Simulation summary

compound & symmetry & method & average volume per atom [Å3/atom] \\
\hline
gallium(I) tetrachloroaluminate & P4/n & r2SCAN+D4 & 27.4 \\